RbFe2S3 (Cmcm) | DFT (r2SCAN) | average volume of rubidium atoms by Bader partitioning 28.5 Å^3 | average volume of iron atoms by Bader partitioning 11.7 Å^3 | average volume of sulfur atoms by Bader partitioning 31.1 Å^3
Ni2Te (P-3m1) | r²SCAN+rVV10 | average volume of nickel atoms by Bader partitioning 11.5 Å^3 | average volume of tellurium atoms by Bader partitioning 28.0 Å^3
Cs8Au5H (#82) | DFT (r2SCAN) | average volume of cesium atoms by Bader partitioning 41.8 Å^3 | average volume of gold atoms by Bader partitioning 50.2 Å^3 | average volume of hydrogen atoms by Bader partitioning 28.1 Å^3
LuMnSi (#62) | DFT (r2SCAN) | average volume of lutetium atoms by Bader partitioning 15.0 Å^3 | average volume of manganese atoms by Bader partitioning 15.3 Å^3 | average volume of silicon atoms by Bader partitioning 23.3 Å^3
La2MgGa (#123) | DFT (r2SCAN) | average volume of lanthanum atoms by Bader partitioning 28.4 Å^3 | average volume of magnesium atoms by Bader partitioning 24.0 Å^3 | average volume of gallium atoms by Bader partitioning 34.0 Å^3
NiAsF (#4) | DFT (r2SCAN) | average volume of nickel atoms by Bader partitioning 10.8 Å^3 | average volume of arsenic atoms by Bader partitioning 20.0 Å^3 | average volume of fluorine atoms by Bader partitioning 12.2 Å^3
La2MgNiBi (#123) | r²SCAN+rVV10 | average volume of lanthanum atoms by Bader partitioning 25.3 Å^3 | average volume of magnesium atoms by Bader partitioning 9.7 Å^3 | average volume of nickel atoms by Bader partitioning 28.7 Å^3 | average volume of bismuth atoms by Bader partitioning 49.3 Å^3
C22H22Cl2S2 (#2) | r²SCAN+rVV10 | average volume of carbon atoms by Bader partitioning 9.4 Å^3 | average volume of hydrogen atoms by Bader partitioning 6.6 Å^3 | average volume of sulfur atoms by Bader partitioning 23.5 Å^3 | average volume of chlorine atoms by Bader partitioning 29.6 Å^3
AuZnBi (#166) | r²SCAN+rVV10 | average volume of gold atoms by Bader partitioning 25.0 Å^3 | average volume of zinc atoms by Bader partitioning 14.8 Å^3 | average volume of bismuth atoms by Bader partitioning 29.0 Å^3
La2NiIr3Sb4 (#115) | DFT (r2SCAN) | average volume of lanthanum atoms by Bader partitioning 22.2 Å^3 | average volume of nickel atoms by Bader partitioning 15.7 Å^3 | average volume of iridium atoms by Bader partitioning 24.0 Å^3 | average volume of antimony atoms by Bader partitioning 21.2 Å^3
Mg5WIr6 (#71) | DFT (r2SCAN) | average volume of magnesium atoms by Bader partitioning 4.8 Å^3 | average volume of tungsten atoms by Bader partitioning 12.8 Å^3 | average volume of iridium atoms by Bader partitioning 23.5 Å^3
BiTi8O7 (Cmmm) | DFT (r2SCAN) | average volume of bismuth atoms by Bader partitioning 30.6 Å^3 | average volume of titanium atoms by Bader partitioning 11.1 Å^3 | average volume of oxygen atoms by Bader partitioning 11.3 Å^3